Simulation summary

Crystal & Symmetry & Method & Remark & Mean atomic volume [Å³ per atom] \\
\hline
tetragonal TaTi2Mo5 & I4/mmm, tetragonal & PBEsol & - & 15.5 \\
tetragonal V2MnIr2Ru & I4mm, tetragonal & HISS & doubtful & 14.0 \\